alpha-Al2O3 [R-3c], Be on Al's site, charge +2, spin 3/2, about C3 symmetry, nucleus: Al with 6 O at 1.85 to 1.97 Å, 1.92 Å from the atom with the most spin, mean of 3 alike | DD-PBE0 on HSE06 geometries | Voronoi spin population of the atom -0.006 electrons
Na2Si2O5 glass, one He atom, at one cell's bottleneck, in a ring of 3 Na, 2 Si and 5 O atoms, centred 1.96 Å from the nearest atom of the undisturbed glass, closest contact He to Na 2.12 Å | transition-state theory on r2SCAN+rVV10 (remark: not checked against measurements; a learned potential made the glass; uncertain by an order of magnitude or more; a real film may be far more permeable) | log₁₀ gas permeability in mol·m/(m²·s·Pa), that cell, dilute limit, 25 °C -20.3 | log₁₀ gas permeability in mol·m/(m²·s·Pa), that cell, dilute limit, 200 °C -17.6 | log₁₀ gas permeability in mol·m/(m²·s·Pa), that cell, dilute limit, 400 °C -16.2
HCOOH* → HCOO* + H* on Mo(110) precovered with 4.5 N(CH3)2/nm², slab area 1.12 × 10⁻¹⁴ cm² per cell | r2SCAN+rVV10//rev-vdW-DF2 (remark: the same calculation in rev-vdW-DF2 missed its lab check on clean surfaces' barriers; the barrier may be too high, as the path starts above the reactants' lowest state; the layer rearranges into a higher form than its reference, and a lower one may exist) | TS energy shift, covered minus clean surface, gas-referenced 0.64 eV
gaseous IrI3, 10 Pa diluted in 100 Pa N2 | unimolecular rate theory on CCSD(T)//PBE0-D3(BJ) (remark: the same calculation in ωB97M-V missed its lab check on main-group rates; the program warned about an electronic state; a ground state's spin is unsure; spin-orbit coupling is treated only roughly) | log10 of an upper bound on the total one-step unimolecular decomposition rate in s⁻¹ at 100 °C -9.9 | log10 of an upper bound on the total one-step unimolecular decomposition rate in s⁻¹ at 200 °C -5.5 | log10 of an upper bound on the total one-step unimolecular decomposition rate in s⁻¹ at 300 °C -2.7 | log10 of an upper bound on the total one-step unimolecular decomposition rate in s⁻¹ at 400 °C -0.8 | temperature for an upper-limit total one-step unimolecular decomposition rate of 0.01 s⁻¹ 335 °C
BN [F-43m], B on N's site, charge 0, spin 1, about Cs symmetry | r2SCAN on HSE06 geometries (remark: the ground state is unsure) | net unpaired spin on all boron atoms combined 1.49 electrons | net unpaired spin on all nitrogen atoms combined 0.51 electrons
a-In–Ga–Zn–O with cation ratio In:Ga:Zn = 1:3:2, Ga atom (bonded to 4 O; 3.74 Å from the defect) at an O vacancy (charge +2; the missing O was bonded to 2 Ga and 1 Zn; nearest metals Ga at 1.9 Å, Zn at 2.1 Å, Ga at 2.6 Å, Ga at 3.2 Å and Zn at 3.3 Å) | HSE06 on r2SCAN geometries (remark: such values missed their lab check; a learned potential made the glass) | NQCC C_Q for Ga-71 18.3 MHz
α-cristobalite SiO2(101) with 4.9 × 10¹⁴ Si-CH3 cm⁻², etch step (*O)3Si(CH3) + HF(g) + NH3(g) → (*O)2SiF(CH3) + *OH + NH3(g) (HF breaking the Si-O back bond, with NH3 as the proton's relay), simulation box with 1.63 nm² in-plane area | transition-state theory on HSE06-D3(BJ)//r2SCAN+rVV10 with a ωB97M-V cluster correction (remark: r2SCAN+rVV10 missed its lab check on barriers; the saddle may be that of another motion; this method's largest rise lies between other states) | log₁₀ of the surface reaction rate constant k (s⁻¹) from the adsorbed state at 25 °C -9.5 | log₁₀ of the surface reaction rate constant k (s⁻¹) from the adsorbed state at 250 °C -0.8 | log₁₀ of the surface reaction rate constant k (s⁻¹) from the adsorbed state at 600 °C 3.8
reaction IrF* → Ir* + F* on Al/Ir-terminated IrAl(110) precovered with 15.6 Al per nm², slab area 1.02 × 10⁻¹⁴ cm² per cell | optB88-vdW//rev-vdW-DF2 (remark: the same calculation in rev-vdW-DF2 missed its lab check on clean surfaces' barriers; the surface itself rearranges; no saddle, as the path falls straight to the products) | energy of the highest point on the proposed reaction path with respect to the isolated adsorbed products 1.05 eV
a-Ga-Zn-O (cation ratio Ga:Zn = 5:1), O atom (bonded to 3 Ga at 1.86 to 1.98 Å), quenched structure 3, no defects | r2SCAN meta-GGA (remark: such values missed their lab check; a learned potential made the glass; the sign means little, as η is near 1) | oxygen-17 quadrupolar coupling C_Q -5.04 MHz | asymmetry ηQ of the quadrupole coupling tensor 1
clean hexagonal La2O3(0001), ordered monolayer of the phosphonic acid C10H6F17O3P (R-PO(OH)2 → RPO3H* + H*, R = 1H,1H,2H,2H-perfluorodecyl, H* on a surface anion), 1-molecule cell, 2.49 molecules/nm² | rev-vdW-DF2 (remark: this kind of calculation missed its lab check; such changes were mostly too negative; protons moved, so the layer isn't quite the equation's product; includes a rearrangement of the surface) | vacuum level shift ΔE_vac on coating, excluding band bending -0.31 eV
gas-phase protolysis MoCp2Cl2 + CH3OH → Mo(CH3O)CpCl2 + CpH | transition-state theory with Eckart tunneling on PW6B95-D3(BJ)//ωB97X-D3(BJ) (remark: the same calculation in ωB97M-V missed its lab check on rates; needs a change of spin, so may be far slower; another path, which needs no crossing of spins, may set the rate) | log10 of the high-pressure-limit rate constant (cm³ molecule⁻¹ s⁻¹) for the triplet pathway at 100 °C -30.0 | log10 of the high-pressure-limit rate constant (cm³ molecule⁻¹ s⁻¹) for the triplet pathway at 200 °C -26.7 | log10 of the high-pressure-limit rate constant (cm³ molecule⁻¹ s⁻¹) for the triplet pathway at 300 °C -24.5 | log10 of the high-pressure-limit rate constant (cm³ molecule⁻¹ s⁻¹) for the triplet pathway at 400 °C -22.9
Si4O5N2 layer on the (001) surface of silicon, Si atom (bonded to 1 O at 1.68 Å and 3 Si at 2.33 to 2.44 Å; bonded to the added O; 0.9 Å into the Si from the interface) at a Si dangling bond (backed by three Si, a model of the Pb1 centre) with added O (charge +1; 0.5 Å into the Si from the interface) in a stack | HSE06 hybrid DFT (remark: one small model of the interface) | q_Si (IAO, ground state) 0.51 e
TaN [P-6m2], vacancy-mediated migration of Rh, Ta sublattice, paired with V_Ta, rich limits at the elemental references or the onset of spontaneous vacancy formation, other compounds not considered | PBEsol on r2SCAN geometries (remark: the same calculation in r2SCAN missed its lab check; diffusion in real samples may be far faster) | Ea for diffusion, equilibrium cv, Ta-rich 6.50 eV | Ea for diffusion, equilibrium cv, N-rich 3.83 eV
near-interface Ge DB (three Ge back bonds) with extra Cl in GeO2/Ge(001), d_int = 0.8 Å (in Ge, from interface #1) | HSE06 hybrid DFT (remark: one site in one model; the site was built around H, so may be tight; a lower structure may be missing; not checked against measurements) | binding energy of Cl relative to a free Cl atom (positive if bound), charge state 0 before and after binding 2.74 eV | chlorine binding energy referenced to the free atom for a Fermi level at the germanium valence band edge (positive when bound) 2.74 eV | BE relative to gas-phase atomic Cl (EF = (EC + EV)/2 of Ge, positive = favorable binding) 2.47 eV | chlorine binding energy referenced to the free atom for a Fermi level at the germanium conduction band edge (positive when bound) 2.14 eV
polar orthorhombic (Pca21) HfO2 with Gd on 6.25% of the cation sites and compensating vacancies on 1.56% of the O sites, (001) film at -3% biaxial strain, one quasi-random Hf30Gd2O63 cell, uniform polarization reversal through the tetragonal structure | r2SCAN+rVV10 (remark: this method missed its lab check; real films switch at far lower fields) | forward-switching intrinsic Ec, from the steepest gradient of the energy–polarization path 15.9 MV/cm | intrinsic Ec from the steepest slope of the path (backward) 12.0 MV/cm
baddeleyite-type HfO2, Al_Hf–Cu_i complex, charge +1, spin 1/2, about C1 symmetry, nucleus: Hf with 7 O at 2.04 to 2.22 Å, 3.88 Å from the atom with the most spin | HSE06 hybrid DFT (remark: hardly checked against measurements for such a metal; the isotropic part lacks core polarization) | smallest-magnitude principal value of the ¹⁷⁷Hf hyperfine tensor 2.34 MHz | intermediate-magnitude principal value of the ¹⁷⁷Hf hyperfine tensor 2.36 MHz | ¹⁷⁷Hf A-tensor eigenvalue of largest magnitude 4.53 MHz